We ran PET-OMat-S (machine-learned potential) on cubic yttrium iron sulfide (YFeS3) (Pm-3m) and found that its volume is 18.4 Å³ per atom. We ran GGA-PBE on Ca2Ni12As4P3 (P-6) and found that its lattice constant a is 9.268 Å and its length of lattice vector c is 3.757 Å. We ran GGA-PBEsol on Ba2HfNbO6 (P4/mmm) and found that its elastic stiffness constant C33 is 340.1 GPa and its elastic stiffness constant C44 is 86.32 GPa. We ran WC on tetragonal HfZr2GeO8 (I-4) and found that its calculated direct gap Eg,dir is 4.248 eV. When hexagonal tungsten molybdenum rhenium sulfide (W2MoReS8) (P-6m2) is calculated with GFN1-xTB (tight binding) (remark: doubtful: it relaxed to a cell whose proportions differ from the given one's by over 8%), the volume is 17.3 Å³ per atom. When cubic intermetallic Pt3Hg (Pm-3m) (+1.6% (111) biaxial strain) is calculated with r2SCAN meta-GGA (remark: without LO-TO splitting), the highest optical phonon frequency at Γ is 170 cm⁻¹. We ran GGA-PBEsol on tetragonal barium zirconium titanium oxide (Ba3ZrTi2O9) (P4/mmm) (shear strain of +4.5% between the [110] and [001] directions) and found that its strain-induced change in total energy is 8.948 meV/atom and its shearing stress is 4.798 GPa. We ran MACE-MPA-0 (machine-learned potential) on HfNb4C5 (R-3m) and found that its polycrystalline shear modulus in the Voigt-Reuss-Hill approximation is 181.9 GPa, its VRH Young's modulus is 458.6 GPa, its elastic stiffness constant C11 is 544.8 GPa, its elastic stiffness constant C12 is 185.9 GPa, its elastic stiffness constant C13 is 219.3 GPa and its elastic stiffness constant C33 is 540.4 GPa.